Computed values

In1 O3 Sc1(11-20) slab [R3m], 3.4 Å thin film by hybrid DFT (HSE06) → calculated minimum direct band gap 3.570 eV
In1 S1 [R-3m], 2D form, 3 monolayers by HSE06+D3 → calculated minimum direct band gap 2.060 eV; vs measured: bulk In1 S1 (β, orthorhombic): smallest direct gap = 2.58 eV
Ag2SiTe3 [Cmc21], (010) surface, 11.4 Å film by DFT-PBEsol → calculated minimum direct band gap 0.692 eV
N3 Sc2 Y1(100) slab [P2₁/m], 16.9 Å thin film by HISS → calculated minimum direct band gap 1.205 eV